First-principles data

Task: estimate the mBEEF result for CaAl2S4 in I4/m (remark: doubtful: it includes the strain energy of another functional's geometry).
Answer: energy of formation -1.6 eV per atom

Q: What does r2SCAN give for Sc₂W in No. 139?
A: The energy of formation is 0.3 eV per atom.